Calculations on the rhombohedral KPtF6(11-20) surface in R-3m (t_film = 11.4 Å) with DFT (PBEsol) yield a density of states within about 0.2 eV of the Fermi level of 1.557 states/eV per atom. With DFT (PBEsol), we obtain for monoclinic InMnI3 in C2/m (remark: not the ground state) a calculated band gap of 1.1 eV. With hybrid DFT (HSE06), we obtain for a H_i⁰ center in triclinic Ba3PdSn3 in P-1 (28 atoms per supercell) a density of states within about 0.4 eV of the Fermi level of 0.420 states/eV per atom. With rVV10, we obtain for β-As2Te3 in R-3m a calculated smallest direct gap of 0.170 eV. Experiment gives As2Te3 (monoclinic, C2/m) a band gap of 1.0 eV (0 K). With hybrid DFT (HSE06), we obtain for Mg3RuPd2Ge3 in P-62m a formation energy of -0.5 eV per atom. Calculations on tetragonal Hf2Pt2GaBi in I-42d with HSE12 yield a calculated smallest direct gap of 1.239 eV. Calculations on hexagonal Tl3OAt in P63/mmc with hybrid DFT (HSE06) yield a calculated band gap of 1.8 eV. Calculations on a Si_As center (site 2 of 6) in monoclinic In6GaAs6Sb in Cm (site fraction 1/18) with DFT (PBEsol) (remark: doubtful: it includes the strain energy of another functional's geometry) yield a substitution energy of 1.4 eV. Calculations on the tetragonal RbCaF3(100) surface in P4/mbm (t_film = 12.5 Å) with SCAN+rVV10 yield a calculated band gap of 6.4 eV. Experimentally, bulk RbCaF3 (perovskite, Pm-3m) has a band gap of 10.8 eV (impurity luminescence excitation spectrum). With hybrid DFT (HSE06), we obtain for the tetragonal K2CdGeO4(100) surface in I-4 (t_film = 11.8 Å) a surface energy of 0.5 J/m². Calculations on tetragonal NiPO4 in I41md with DFT (PBEsol) yield a volume of 8 Å³ per atom. With optPBE-vdW, we obtain for a Mo_Nb center in tetragonal NbCuIn2 in P4/mmm (site fraction 1/8) a density of states within about 0.4 eV of the Fermi level of 0.435 states/eV per atom. With DFT (r2SCAN), we obtain for the trigonal Au2AgInSb(11-20) surface in P3m1 (t_film = 8.6 Å) a surface energy of 0.5 J/m². With hybrid DFT (HSE06), we obtain for a La_Ba center (9-fold site) in orthorhombic BaGe2 (site fraction 1/16) (remark: doubtful: it includes the strain energy of another functional's geometry) a substitution energy of 0.3 eV. Calculations on the rhombohedral MgHf2C(11-20) surface in R3m (t_film = 6.5 Å) with DFT (PBEsol) yield a surface energy of 2.1 J/m². Calculations on tetragonal Co4Ni3Ag in P-4m2 with DFT (PBEsol) yield a density of states within about 0.4 eV of the Fermi level of 1.134 states/eV per atom, a spin polarisation near the Fermi level of -63.23 % and a largest spin moment on one atom of 1.720 μB. Calculations on a Ca_Mg center in tetragonal BaMgCuAs2 in I-4m2 (site fraction 1/5) with DFT (PBEsol) yield a density of states within about 0.4 eV of the Fermi level of 0.430 states/eV per atom. Calculations on tetragonal MgSc2Sn2 in P4/mbm with PET-OMat-S (machine-learned potential) yield a volume of 24 Å³ per atom. Calculations on the monoclinic Zr6MoAg(100) surface in C2/m (t_film = 9.3 Å) with r2SCAN+SOC (remark: doubtful: it includes the strain energy of another functional's geometry) yield a surface energy of 1.6 J/m². With hybrid DFT (HSE06), we obtain for the trigonal RhNi2Te6(10-10) surface in P-31m (t_film = 11.6 Å) (remark: doubtful: the cells may differ in a second way, such as a distortion that only some of them made, so their differences needn't come from the stated change) a work function of 5.1 eV. With DFT (PBEsol), we obtain for tetragonal ZrIr4Sn6 in I-42m a volume of 21 Å³ per atom. With DFT (r2SCAN), we obtain for trigonal InAlN2 in P3m1 a calculated widest gap near the Fermi level of 1.381 eV and a calculated gap between filled and empty levels of 1.381 eV. In experiments on Al0.5In0.5N (alloy, wurtzite, P63mc), the optical gap is 2.56 eV (film, sputtered on sapphire, degenerate n-type 10^20-10^21 cm-3, Burstein-Moss shifted). With DD-RSH-CAM, we obtain for a N_C⁰ center in tetragonal Al4CN2O in I-42m (40 atoms per supercell) (remark: doubtful) a net spin moment of the cell of 0.000 μB and a largest spin moment on one atom of 0.000 μB. Calculations on tetragonal Nb2Pd in I4/mcm with OFR2 yield a density of states within about 0.2 eV of the Fermi level of 1.098 states/eV per atom.